DFT results

Task: estimate the GGA-PBEsol result for Nb3CAs [Cmcm, No. 63].
Answer: cell volume per atom 14 A^3/atom

Q: What does GGA-PBEsol give for CuIn2 [Fm-3m, No. 225]?
A: The cell volume per atom is 20 A^3/atom.

Q: What does GGA-PBEsol give for Ba4SrCa3Bi4 [I-42m, No. 121]?
A: The cell volume per atom is 38 A^3/atom.

Q: What does PET-OMAD-S (machine-learned potential) give for Pd6MgIn [Cmmm, No. 65]?
A: The cell volume per atom is 15 A^3/atom.